DFT results

| Compound | Symmetry | Case | Theory | Remark | Result |
|---|---|---|---|---|---|
| CH3C(CH)OH adsorbed on the Ir (100) facet | - | - | optB88-vdW//rev-vdW-DF2 | the same calculation in rev-vdW-DF2 missed its lab check | formation energy relative to CH4(g), H2O(g) and H2(g) 1.88 eV |
| RuO4 on an otherwise clean Pd(111) surface | - | 0.95 intact molecules per nm² | vdW-DF2 | the same calculation in r2SCAN+rVV10 missed its lab check | adsorption energy E_ads (negative = exothermic) -1.78 eV |
| Zn/Mo-codoped ZrO2 in the antipolar Pbca phase, 6.25 cation% Zn and 6.25 cation% Mo | - | fully relaxed, single Zr28Zn2Mo2O64 SQS | HSE06 on r2SCAN+rVV10 geometries | not checked against measurements | calculated VBM–CBM gap (counting any defect levels) 3.17 eV |
| the gas-phase ligand exchange Nb((CH3)3CN)(N(CH3)2)3 + SiH(CH3)3 → NbH((CH3)3CN)(N(CH3)2)2 + Si(CH3)3(N(CH3)2) | - | - | PW6B95-D3(BJ)//ωB97X-D3(BJ) | not checked against measurements | ΔHr(T = 298 K) 36.3 kJ/mol |
| Al(CH3)3 adsorbed on Al-terminated γ-TiAl(110) precovered with 3.7 CH3CH(CH3)O per nm² | - | cell cross-section 1.37 nm^2 | r2SCAN+rVV10//rev-vdW-DF2 | the same calculation in rev-vdW-DF2 missed its lab check on clean surfaces; an adsorbed state may be short-lived; it may split as it lands; the search may have missed a lower arrangement of the layer; the slab's lower magnetic state isn't used | E_ads (negative if bound) -0.41 eV |
| amorphous GeS2 | - | reaction S-S + H2O → S-OH + H-S of one molecule with one S-S bond, at one 2.05 Å bond picked for a low product, with the attacked S bonded to 2 S, and the leaving S to 1 S and 1 Ge at an angle of 98° to the bond, before the molecule comes | r2SCAN+rVV10 | a learned potential made the glass | Bader effective charge of the S being attacked 0.02 e; Bader charge on the leaving S atom -0.34 e |
| the gas-phase addition CrO2Cl2 + NH3 → Cr(NH2O)(OH)Cl2 | - | - | ωB97M-V//ωB97X-D3(BJ) | not checked against measurements; part of the path wasn't followed, so the barrier may be higher | TS enthalpy at 298 K vs. separated reactants (triplet path, step 1 of 2) 84.6 kJ/mol |
| reaction Al(CH3CH(CH2)CH3)3I* → Al(CH3CH(CH2)CH3)3* + I* on Al/Cu-terminated θ-CuAl2(101) | - | - | optB88-vdW//rev-vdW-DF2 | this method puts whole depositions too far uphill | energy of reaction with all species adsorbed separately -0.23 eV |
| hexagonal titanium aluminum nitride Ti2AlN | P6_3/mmc | B at a vacancy trap on the Al sublattice, B coordination: 6 Al + 6 Ti, incl. E_f(V_Al) vs. elemental Al, B source: B2H6, H2 released | r2SCAN+rVV10 on rescaled r2SCAN geometries | not checked against measurements | E_sol (no ZPE) 2.32 eV; energy of dissolution (r2SCAN ZPVE included) 1.91 eV |
| Cd on B's site beside a vacancy of N in free-standing monolayer h-BN | - | - | rev-vdW-DF2 | depends on the cell's size; not checked against measurements | binding energy (positive = bound) for neutral defects 6.78 eV |
| Fe/Os(0001) (single adatom) | - | - | PBEsol | the same calculation in r2SCAN+rVV10 missed its lab check on barriers | adatom migration barrier for hopping in the most favorable direction 0.346 eV |
| Sc substituting for one Al atom in the outermost atomic layer of Al-terminated NiAl(100) | - | - | r2SCAN+rVV10 on rescaled rev-vdW-DF2 geometries | the same calculation in rev-vdW-DF2 missed its lab check on pure metals; the clean slab may be magnetic | substitution energy of Sc for Al relative to bulk Sc and bulk Al -0.80 eV |